Calculated properties

According to r²SCAN+rVV10, the band of the bend of SiH bonded to three Si (the higher in wavenumber of 2 such; one mode per cell) at the reacting site after the step Si-H* + Ir(acac)3 → Si-Ir(acac)2* + Hacac on H-passivated Si(100)-2×1 surface made up of H–Si–Si–H dimers (simulation cell of 1.2 nm²) (remark: the product may have lower forms) has a harmonic wavenumber of 683 cm-1 and a harmonic wavenumber with D in place of H of 500 cm-1. According to rev-vdW-DF2, the band of the bend of OH bonded to Si (the highest in wavenumber of 3 such; one mode per cell) at the reacting site after the step (O)2Hf(NEtMe)2* + H2O → (O)2Hf(NEtMe)(OH)* + HNEtMe (earlier: Hf(NEtMe)4 binds at O-H and loses NEtMe as HNEtMe, then the grafted group loses NEtMe as HNEtMe to another O-H) on amorphous SiO2 with 4.1 OH/nm² (simulation cell of 1.5 nm²) (remark: such values missed their lab check in r2SCAN+rVV10; one small patch, and a learned potential made the glass; the product may have lower forms) has a harmonic wavenumber of 1122 cm-1. According to RPBE at r²SCAN's lattice, Cl_C–Mg_Si in 4H-SiC (4H polytype, charge 0, C1 symmetry, local vibrational mode: the only one, mostly of atoms other than the defect's Mg) (remark: may lie within the host's longitudinal optical band) has a harmonic wavenumber of 959 cm-1. At the rev-vdW-DF2 level, the band of the bend of GeH bonded to three Ge (4 modes per cell) at the reacting site after the step B2H6(g) → BH3* + BH3(g) (at two bonded surface atoms (bare Ge and bare Ge)) on otherwise H-passivated (110) surface of Ge (simulation cell of 1.4 nm²) (remark: the product may have lower forms) shows a harmonic wavenumber (intensity-weighted mean) of 548 cm-1. At the PBEsol at r²SCAN's lattice level, In on Sn's site next to N on O's site in rutile SnO2 (space group P42/mnm) (charge +4, C1 symmetry, local vibrational mode: the 3rd highest of 4) (remark: its lab check passed, but had no case like this; may lie within the host's longitudinal optical band) shows a harmonic wavenumber of 793 cm-1. According to PBEsol, the band of the bend of CH bonded to two C and Ir (the 6th highest in wavenumber of 6 such; 3 modes per cell) at the reacting site after the step RuCp2 → Ru(C5H5)* + C5H5* on Ir(111), with a quarter layer of O in fcc hollows (2×2) (simulation cell of 1.0 nm²) (remark: such values missed their lab check in r2SCAN+rVV10; the product may have lower forms) has a harmonic wavenumber (intensity-weighted mean) of 836 cm-1. At the PBEsol level, F_S–H_i in 2H-MoS2 (space group No. 194) (2H polytype, at the measured lattice, charge -1, Cs symmetry, local vibrational mode: the highest of 4) shows a harmonic wavenumber of 1179 cm-1. According to PBEsol, the band of the scissor of NH2 bonded to Hf (mixed with the scissor of NH2 bonded to Hf and Si; 2 modes per cell) at the reacting site after the step N-HfCl2(NH2)* + NH3 → N-HfCl(NH2)2* + HCl (earlier: HfCl4 binds at N-H and loses Cl as HCl, then NH3 replaces the grafted group's Cl with NH2, releasing HCl) on β-Si3N4(0001) with surface densities of 6.0 nm⁻² for NH2 and 6.0 nm⁻² for NH (simulation cell of 1.5 nm²) (remark: such values missed their lab check in r2SCAN+rVV10; the product may have lower forms) has a harmonic wavenumber (intensity-weighted mean) of 1467 cm-1. At the PBEsol at r²SCAN's lattice level, C on Al's site in wurtzite AlN (space group P63mc) (charge +2, Cs symmetry, local vibrational mode: the 2nd highest of 3) shows a harmonic wavenumber of 1102 cm-1. At the PBEsol level, the band of the antisymmetric Hf-N stretch of N bonded to two C and Hf (mixed with the skeletal bend at N bonded to two C and Hf; rock of CH3 bonded to N; one mode per cell) at the reacting site after the step Hf(NMe2)4 → Hf(NMe2)3* + NMe2* on p(2×2)-O on Ru(0001) at a quarter monolayer in hcp hollows (simulation cell of 1.0 nm²) (remark: such values missed their lab check in r2SCAN+rVV10; the product may have lower forms) shows a harmonic wavenumber of 511 cm-1. At the PBEsol level, the band of the umbrella of CH3 bonded to Si (3 modes per cell) at the reacting site after the step N-H* + SiMe3(NMe2) → N-SiMe3* + HNMe2 on GaN(10-10), with one NH2 on each top Ga and one H on each top N (1.0 nm² cell) (remark: another conformer than in r2SCAN+rVV10; the product may have lower forms) shows a harmonic wavenumber (intensity-weighted mean) of 1205 cm-1. According to r2SCAN, N on O's site next to Si on Al's site in rhombohedral LaAlO3 (space group R-3c) (charge +4, C1 symmetry, further mode above the host's phonon bands: the only one, largest on an O with 2 Al and 3 La as neighbours) has a harmonic wavenumber of 836 cm-1. At the rev-vdW-DF2 level, the band of the Ga-N stretch of N bonded to two C and Ga (mixed with the motion of the slab's own bonds; skeletal bend at N bonded to two C and Ga; the lower in wavenumber of 2 such; one mode per cell) at the reacting site after the step SiMe3(NMe2) → SiMe3* + NMe2* on clean GaAs(110) (simulation cell of 1.4 nm²) (remark: the product may have lower forms) shows a harmonic wavenumber of 319 cm-1. According to PBEsol at r²SCAN's lattice, Al_Zn–Li_Zn in zinc blende ZnSe (space group No. 216) (charge 0, Cs symmetry, local vibrational mode: the highest of 6, mainly a stretch of Se-Li) has a harmonic wavenumber (64-site cell, one k-point) of 380 cm-1. According to RPBE at r²SCAN's lattice, N_O–V_Zn in wurtzite ZnO (charge -2, Cs symmetry, local vibrational mode: the 3rd highest of 3, in a phonon gap) (remark: its lab check passed, but had no case like this) has a harmonic wavenumber of 322 cm-1. According to PBEsol, the band of the bend of CH bonded to two C and Hf (the 5th highest in wavenumber of 6 such; 4 modes per cell) at the reacting site after the step O-H* + HfCp2Cl2 → O-Hf(C5H5)2Cl* + HCl on hydroxylated m-HfO2(-111) surface (OH coverage: 2.3 nm⁻² terminal, 2.3 nm⁻² bridging) (simulation cell of 1.3 nm²) (remark: such values missed their lab check in r2SCAN+rVV10; the product may have lower forms) has a harmonic wavenumber (intensity-weighted mean) of 912 cm-1. At the r²SCAN+rVV10 level, the band of the bend of OH bonded to Ga and In (one mode per cell) at the reacting site after the step O-HfCl3* + H2O → O-HfCl2(OH)* + HCl (earlier: HfCl4 binds at O-H and loses Cl as HCl) on amorphous InGaZnO4 with 6.9 OH per nm² (1.2 nm² cell) (remark: such values missed their lab check in r2SCAN+rVV10; one small patch, and a learned potential made the glass; other bonds also changed, which the equation doesn't show; the product may have lower forms) shows a harmonic wavenumber of 961 cm-1 and a harmonic wavenumber with D in place of H of 719 cm-1. According to PBEsol, the band of the bend of OH bonded to three Al (the 2nd highest in wavenumber of 4 such; one mode per cell) at the reacting site after the step O-H* + SiMe3(NMe2) → O-SiMe3* + HNMe2 on (1-102)-oriented α-Al2O3 with a hydroxylated surface (4.1 terminal and 4.1 bridging OH sites/nm²) (simulation cell of 1.2 nm²) (remark: such values missed their lab check in r2SCAN+rVV10; the product may have lower forms) has a harmonic wavenumber of 1215 cm-1. At the r2SCAN level, N_O–Y_Zr in monoclinic ZrO2 (space group No. 14) (charge +4, at a 3-fold site of O, C1 symmetry, local vibrational mode: the 2nd highest of 3, mainly a stretch of O-N) (remark: its lab check passed, but had no case like this; the structure may be metastable in r2SCAN) shows a harmonic wavenumber of 1218 cm-1, a harmonic wavenumber (¹⁵N in place of ¹⁴N at the defect's N) of 1193 cm-1 and a harmonic wavenumber (¹⁸O in place of ¹⁶O at an O 1.27 Å from the defect's N) of 1194 cm-1. At the PBEsol level, the band of the torsion of CH3 bonded to N (mixed with the skeletal bend at Hf bonded to C and three N; Hf-N stretch of N bonded to two C and Hf; the lower in wavenumber of 2 such; one mode per cell) at the reacting site after the step C-H* + Hf(NMe2)4 → C-Hf(NMe2)3* + HNMe2 on H-terminated diamond(111) (one H per surface C atom) (simulation cell of 0.9 nm²) (remark: the product may have lower forms; less sure, as it couples to atoms that were held) shows a harmonic wavenumber of 286 cm-1. According to rev-vdW-DF2, the band of the Hf-O stretch of O bonded to Hf and Si (mixed with the Si-O stretch of O bonded to Hf and Si; motion of the slab's own bonds; one mode per cell) at the reacting site after the step O-H* + HfCl4 → O-HfCl3* + HCl on Si0.5Ge0.5(100) with OH on the Si atom and H on the Ge atom of every dimer, alternating sides along the row (simulation cell of 1.2 nm²) (remark: one random arrangement of the alloy; the product may have lower forms) has a harmonic wavenumber of 440 cm-1. At the PBEsol level, the band of the bend of CH bonded to two C and Ru (mixed with the C-C stretch of CH bonded to two C and Ru; the 3rd highest in wavenumber of 6 such; 2 modes per cell) at the reacting site after the step RuCp2 → Ru(C5H5)* + C5H5* on clean (111) surface of copper (simulation cell of 0.9 nm²) (remark: such values missed their lab check in r2SCAN+rVV10; the product may have lower forms) shows a harmonic wavenumber (intensity-weighted mean) of 1025 cm-1. According to PBEsol, the band of the antisymmetric deformation of CH3 bonded to C (the higher in wavenumber of 2 such; 3 modes per cell) at the reacting site after the step ZnEt2 → ZnEt* + Et* on clean (111) surface of rhodium (simulation cell of 1.0 nm²) (remark: such values missed their lab check in r2SCAN+rVV10; the product may have lower forms) has a harmonic wavenumber (intensity-weighted mean) of 1421 cm-1.